{"formula": "CoTiGe", "sg": "P-62m", "case": "+2.4% biaxial strain in the (11-20) plane", "xc": "PET-OMat-S (machine-learned potential)", "cell volume per atom [Å³/atom]": 14.1}